Calculated properties

## C2 Hf2 N1 Zr1 (P-3m1)
r2SCAN results
remark: doubtful: it includes the strain energy of another functional's geometry
formation energy: -1.48 eV per atom

## Hf1 N3 Ti2 (I4/mmm)
optB88-vdW results
formation energy: -1.95 eV per atom

## Ag2 Au1 In1 (P3m1)
PBEsol results
formation energy: 0.00 eV per atom

## As1 B2 N1 (P-4m2)
PBE results
formation energy: 0.11 eV per atom

## Cd2 S1 Te1 (Cm)
PBEsol results
formation energy: -0.46 eV per atom

## Au1 In1 Pd2 (P-3m1)
LDA results
formation energy: -0.22 eV per atom

## ZrWC2 (P-6m2)
LDA results
remark: doubtful: it includes the strain energy of another functional's geometry
formation energy: -0.50 eV per atom

## CdAuSn (P63/mmc)
PBEsol results
formation energy: -0.04 eV per atom

## C2 Hf2 N1 Ta1 (P-3m1)
PBE results
remark: doubtful: it includes the strain energy of another functional's geometry
formation energy: -1.16 eV per atom

## B1 Ga1 P2 (P3m1)
r2SCAN results
formation energy: -0.22 eV per atom

## Au4 Bi1 Pb1 (F-43m)
SevenNet-0 (machine-learned potential) results
formation energy: -0.04 eV per atom

## C1 Nb1 Ta1 (P3m1), SL with (m, n) = (1, 1)
LDA results
formation energy: -0.59 eV per atom

## Ti2CAl MAX phase
PET-MAD-S 1.6 (machine-learned potential) results
formation energy: -0.83 eV per atom

## K1 S4 Tc1 (I41/a)
PBEsol results
formation energy: -0.43 eV per atom

## clausthalite (PbSe)
PBE results
formation energy: -0.56 eV per atom
measured: formation enthalpy = -99.6 kJ/mol

## I1 In1 (Cmcm)
PBE results
formation energy: -0.58 eV per atom
measured: formation enthalpy = -116.3 kJ/mol, or -0.6027 eV/atom (298 K)

## N1 Ta1 W1 (P3m1)
PET-OMat-S (machine-learned potential) results
formation energy: -0.37 eV per atom

## Al1 Ga1 Sb2 (R-3m)
PBE results
remark: doubtful: it includes the strain energy of another functional's geometry
formation energy: 0.04 eV per atom

## Mo1 N1 Ta1 (R3m)
LDA results
formation energy: -0.76 eV per atom

## CdGeP2 chalcopyrite
PBE results
remark: doubtful: it includes the strain energy of another functional's geometry
formation energy: -0.10 eV per atom
measured: formation enthalpy = -97.2 kJ/mol

## Mo1 Ru1 (P-3m1)
optB88-vdW results
formation energy: 0.11 eV per atom

## Ga2YN3 (I-4m2)
PET-OMAD-S (machine-learned potential) results
formation energy: -0.80 eV per atom

## N4 Nb1 Ta2 Ti1 (I-4m2)
LDA results
remark: doubtful: it includes the strain energy of another functional's geometry
formation energy: -1.56 eV per atom

## Ba2NCl (R-3m)
PBEsol results
formation energy: -1.44 eV per atom